With optB88-vdW//rev-vdW-DF2, we obtain for COOH on the methylcyclopentadienyl-modified Ir(211) slab (initial MeCp surface density 1.6 per nm²) (supercell area of 1.82 nm²) (remark: the same calculation in rev-vdW-DF2 missed its lab check on clean surfaces; the clean surface's cell may differ in width) a coverage-induced change in adsorption energy from the clean surface (positive if weaker) of -0.03 eV. With RPBE//rev-vdW-DF2, we obtain for CH2 on the methylcyclopentadienyl-modified Ru(0001) slab (initial MeCp surface density 1.9 per nm²) (supercell area of 1.59 nm²) (remark: the same calculation in rev-vdW-DF2 missed its lab check on clean surfaces; the clean surface's cell may differ in width) a coverage-induced change in adsorption energy from the clean surface (positive if weaker) of 0.13 eV. Calculations on Mo(PhMe)2 adsorbed on Mo(110) precovered with 9.1 O per nm² (1.75 nm² cell) with RPBE//rev-vdW-DF2 (remark: the same calculation in rev-vdW-DF2 missed its lab check on clean surfaces; includes a transfer of charge that depends on the cell, and is probably overstated; it binds differently on the clean surface) yield a coverage-induced change in adsorption energy from the clean surface (positive if weaker) of -0.47 eV.